According to HSE06, the (110) surface of vacancy-ordered double perovskite Rb2PdBr6 (Fm-3m) (3.6 Å film) has an electron affinity χ of 4.88 eV.

According to PBEsol, a (112̄0)-oriented BaO₆RhTa surface (#149) (t_film = 7.9 Å) has an electron affinity χ of 5.71 eV.

According to r2SCAN, a (0 1 0)-oriented Cs₄O₄Ru surface (#12) (t_film = 6.6 Å) has an electron affinity χ of 0.47 eV.

At the PBEsol level, the (100) surface of Sr2ZnWO6 (I4/m) (8.3 Å film) shows an electron affinity χ of 3.23 eV.

According to LDA, a sheet of TiHf2S6 (P-31m) (1 layer) has an electron affinity χ of 5.72 eV.

According to SCAN+rVV10, a (0 0 1)-oriented O₄SbSc surface (#14) (t_film = 13.2 Å) has an electron affinity χ of 4.53 eV.

According to r2SCAN, a (112̄0)-oriented CScSeY surface (#160) (t_film = 7.1 Å) has an electron affinity χ of 2.62 eV.

According to r2SCAN, a nanosheet of S₇SeZr₄ (#8) (layer count 3) has an electron affinity χ of 5.32 eV.

According to LDA, the (11-20) surface of GaBP2 (P3m1) (8.7 Å film) has an electron affinity χ of 4.59 eV.

At the PBEsol level, a (1 0 0)-oriented La₂Mn₂O₃Se₂ surface (#139) (t_film = 4.0 Å) (remark: not the ground state) shows an electron affinity χ of 3.81 eV.

According to BLYP, the (001) surface of CdSnGe2O6 (C2/c) (10.5 Å film) has an electron affinity χ of 3.91 eV.

At the HSE06 level, a (112̄0)-oriented Mg₂NiO₃ surface (#164) (t_film = 4.5 Å) (remark: doubtful: the run may have ended in a false, metastable or unconverged electronic or spin state) shows an electron affinity χ of 2.65 eV.